Simulation summary

GGA-PBEsol run on KCuH2O2 in C2 finished: average K-site bond length (4 nearest neighbors) = 2.654 Å